First-principles data

Compound	System	Method	Remark	Result
hydrogenated amorphous SiCN with 21 atomic percent hydrogen (simulated as Si<sub>46</sub>N<sub>32</sub>C<sub>26</sub>H<sub>28</sub>)	one HF molecule, at one cell's lowest site, centred 2.26 Å from the nearest atom of the undisturbed glass, closest contact H to N 1.64 Å, at rest	r2SCAN+rVV10	the glass is a bond-switching model; for the intact gas, which may also react with the glass	harmonic wavenumber of the guest with the glass held still (highest mode) 2780 cm-1; harmonic wavenumber of the guest with the glass held still (2nd highest mode) 980 cm-1; harmonic wavenumber of the guest with the glass held still (3rd highest mode) 910 cm-1; harmonic wavenumber of the guest with the glass held still (4th highest mode) 200 cm-1; harmonic wavenumber of the guest with the glass held still (5th highest mode) 130 cm-1; harmonic wavenumber of the guest with the glass held still (6th highest mode) 80 cm-1
BPSG with an atomic ratio B:P:Si = 3:2:14 (modeled as Si<sub>28</sub>B<sub>6</sub>P<sub>4</sub>O<sub>75</sub>)	one CO2 molecule, at one cell's lowest site, centred 2.8 Å from the nearest atom of the undisturbed glass, closest contact C to O 2.82 Å, at rest	r2SCAN+rVV10	the glass is a bond-switching model	harmonic wavenumber of the guest with the glass held still (highest mode) 2410 cm-1; harmonic wavenumber of the guest with the glass held still (2nd highest mode) 1350 cm-1; harmonic wavenumber of the guest with the glass held still (3rd highest mode) 640 cm-1; harmonic wavenumber of the guest with the glass held still (4th highest mode) 630 cm-1; harmonic wavenumber of the guest with the glass held still (5th highest mode) 130 cm-1; harmonic wavenumber of the guest with the glass held still (6th highest mode) 120 cm-1
amorphous SiBCN containing 8 atomic percent hydrogen (modeled as Si<sub>28</sub>B<sub>24</sub>N<sub>54</sub>C<sub>8</sub>H<sub>10</sub>)	one CH4 molecule, at one cell's bottleneck, in a ring of 7 Si, 2 B and 9 N atoms, centred 1.58 Å from the nearest atom of the undisturbed glass, closest contact H to H 1.57 Å, at the transition state	r2SCAN+rVV10	the glass is a bond-switching model; for the intact gas, which may also react with the glass	harmonic wavenumber of the guest with the glass held still (highest mode) 3200 cm-1; harmonic wavenumber of the guest with the glass held still (2nd highest mode) 3180 cm-1; harmonic wavenumber of the guest with the glass held still (3rd highest mode) 3070 cm-1; harmonic wavenumber of the guest with the glass held still (4th highest mode) 3000 cm-1; harmonic wavenumber of the guest with the glass held still (5th highest mode) 1580 cm-1; harmonic wavenumber of the guest with the glass held still (6th highest mode) 1520 cm-1
porous methylated silica glass (SiCOH) containing two CH3 groups per three Si (modeled by Si<sub>27</sub>C<sub>18</sub>O<sub>45</sub>H<sub>54</sub>)	one H2O molecule, at one cell's lowest site, centred 2.43 Å from the nearest atom of the undisturbed glass, closest contact H to O 1.93 Å, at rest	r2SCAN+rVV10	the glass is a bond-switching model	harmonic wavenumber of the guest with the glass held still (7th highest mode) 160 cm-1; harmonic wavenumber of the guest with the glass held still (8th highest mode) 140 cm-1; harmonic wavenumber of the guest with the glass held still (9th highest mode) 60 cm-1